Simulation summary

Co₈Rh in I4/mmm
functional: r2SCAN
highest magnetic moment on any atom: 2.01 μB
saturation magnetisation μ_0M_s: 1.83 T
abs((N_↑ − N_↓)/(N_↑ + N_↓)) at EF: 61 %
energy gain of the FM state over the most stable alternative spin configuration: 278 meV per magnetic atom

KNbTe2 in P63/mmc, (10-12) surface
functional: r2SCAN
E_surf: 0.37 J/m²

Dy₂Si₉B₃₆C in Cm
functional: r2SCAN
ΔEf: -0.23 eV/atom

RbKTi₄W₁₀Bi₂ in P4/nmm
functional: r2SCAN+rVV10
ΔEf: -0.12 eV/atom

NaMo₆Sb₂ in I4/mmm
functional: r2SCAN
ΔEf: -0.04 eV/atom

CsPd₂Sb₂ in C2/m
functional: r2SCAN
atomic volume: 30.7 A^3/atom

Sn₂Nb₂O₇ in P1
functional: r2SCAN+rVV10
magnetic moment: 0.00 μB per atom

Zr₄Cu₄In₃Ge in P4̄3m
functional: r2SCAN
magnetic moment: 0.00 μB per atom

Mg₁₁InSe₄S₈ in P1
functional: r2SCANh
theoretical Eg: 1.39 eV

Be4ThN4 in I4/m
functional: r2SCAN
crystal density: 6.78 g cm⁻³
E_coh: 5.72 eV/atom

La₂WO₆(102) in P2₁2₁2₁, against: GaAs
functional: HSE06, as a correction to r2SCAN
remark: about 0.5 eV more on a face of like energy
ionization energy (HSE06): 6.91 eV
electron affinity χ calculated with HSE06: 1.99 eV

SbIF2 in Pmn21
functional: r2SCAN+rVV10
crystal density: 4.47 g cm⁻³
energy above the lowest-energy combination of other phases: 84 meV atom⁻¹
E_coh: 3.22 eV/atom

Nb₆O in P1̄
functional: r2SCAN
shear modulus of elasticity: 65 GPa
elastic modulus: 175 GPa

LiY2AsO6 in P21/c, (11-2) surface
functional: r2SCAN
ionization energy: 6.40 eV

Li₁₁Ti₂₄N₃₆ in P2/m
functional: r2SCAN
incompressibility: 159 GPa

K₂CuVTe₄ in Fddd
functional: r2SCAN+rVV10
atomic volume: 32.5 A^3/atom

Ag3PO4 in P-43n
functional: r2SCAN
crystal density: 6.38 g cm⁻³
energy above the lowest-energy combination of other phases: 12 meV atom⁻¹
E_coh: 4.14 eV/atom
observed: density = 6.37 g/cm³

HfZr3Fe4Ge2Si2 in Pmm2
functional: r2SCAN
shear modulus of elasticity: 81 GPa
elastic modulus: 205 GPa

W8O25 in P-4, (001) surface
functional: r2SCAN
E_surf: 0.67 J/m²

BiAlTeO₆ in P312
functional: r2SCAN
theoretical direct band gap: 3.25 eV

karrooite (MgTi₂O₅) in Cmcm, V_O center
functional: the study of a defect (r2SCAN, against HSE06's band edges, with one trapped carrier's self-interaction removed)
E_form (mid-gap Fermi level, growth conditions favoring the defect): -1.26 eV

Ba4CaSiOTe2 in I4/mcm
functional: r2SCAN+rVV10
shear modulus of elasticity: 20 GPa
elastic modulus: 49 GPa

SbSeCl in P3̄, spin polarisation off
functional: r2SCAN+D4
ΔEf: -0.60 eV/atom

Y7Te8I5 in P1
functional: r2SCAN+rVV10
magnetic moment: 0.00 μB per atom

Al₂W₃N₆ in Cm
functional: r2SCAN
ΔEf: -0.74 eV/atom

NaAcN2H2 in C2/m
functional: r2SCAN
crystal density: 5.73 g cm⁻³
E_coh: 3.89 eV/atom

double perovskite Eu₂HoTaO₆
functional: HSE06
remark: 4f levels left out
theoretical Eg: 2.06 eV

monoclinic Li₂ZrO₃ in C2/c
functional: G₀W₀@r2SCAN (with r2SCAN's spin-orbit coupling added)
theoretical lowest direct energy gap at the G0W0 level including spin–orbit interaction: 6.33 eV
theoretical direct QP gap minus fundamental QP gap (G_0W_0, SOC included): 0.02 eV

TiGe2O6 in Pmn21
functional: r2SCAN
incompressibility: 243 GPa

ScHf2N in C2221, (010) surface
functional: r2SCAN
E_surf: 1.77 J/m²

Ta₃Cd₂C₂ in R3̄m
functional: r2SCAN
atomic volume: 15.0 A^3/atom

BaPr2NiO5 in P4/mbm
functional: r2SCAN
crystal density: 7.05 g cm⁻³
energy above the lowest-energy combination of other phases: -36 meV atom⁻¹